* ScPd3In2 (P-3m1): r2SCAN n(In 5p) per atom summed over filled states 2.3, indium 5p band centre (filled states only, Fermi level at zero) -3.34 eV
* trigonal Tm₂O₂S (P3̄m1): r2SCAN compression modulus 139 GPa
* Y4GaPTe2 (P2/m): r2SCAN+rVV10 imaginary dielectric function ε_2 (interband only) at 0.5 eV 24, imaginary dielectric function ε_2 (interband only) at 0.75 eV 25, imaginary dielectric function ε_2 (interband only) at 1 eV 18, imaginary dielectric function ε_2 (interband only) at 1.25 eV 13, imaginary dielectric function ε_2 (interband only) at 1.5 eV 10, imaginary dielectric function ε_2 (interband only) at 2 eV 7.1
* cubic Y₆Pt₁₃Al₄ (Im3̄m): r2SCAN σ_abs/V for a small spherical nanoparticle in water at λ = 400–700 nm 16 μm²/μm³, σ_abs/V for a small spherical nanoparticle in water at λ = 700–1350 nm 4.5 μm²/μm³
* C20H17NO (P-1): r2SCAN+rVV10 electron band mass 6.90 m_e
* orthorhombic Sr₄Pd₃Ga (Pmm2): r2SCAN average Bader charge of Sr 1.29 e, average Bader charge of Pd -1.43 e, average Bader charge of Ga -0.89 e
* monoclinic ordered CaHf₀.₅Ti₀.₅O₃ (P2₁/c): r2SCAN electron band mass 1.30 m_e
* Nb10Ge7 (P-31m): r2SCAN unscreened Drude ħω_p 2.74 eV, energy of the lowest plasmon mode 20.61 eV, percentage of solar radiation absorbed by an opaque slab 42 %, T_vis of a 10 nm film 24 %, width of the hyperbolic region 0.00 eV, average imaginary part of the interband relative permittivity (800–2500 nm) 46
* orthorhombic Rb₂NaCuBr₅ (Cmc2₁): r2SCAN+U+rVV10 formation energy -1.4 eV per atom
* trigonal Cs₂NdGdS₄ (P3̄m1): r2SCAN+rVV10 minimum gadolinium–sulfur bond distance d_min 2.81 Å, minimum neodymium–sulfur bond distance d_min 2.85 Å, minimum cesium–sulfur bond distance d_min 3.47 Å
* tetragonal Li₂BaI₄ (I4̄2d): r2SCAN+rVV10 minimum lithium–iodine bond distance d_min 2.76 Å, minimum barium–iodine bond distance d_min 3.43 Å
* tetragonal La₂MgCu₄Si₃ (P4̄m2): r2SCAN La-5d N(E_F) per eV per La atom 0.78, La-4f N(E_F) per eV per La atom 0.077, Cu-3d N(E_F) per eV per Cu atom 0.11, Si-3p N(E_F) per eV per Si atom 0.36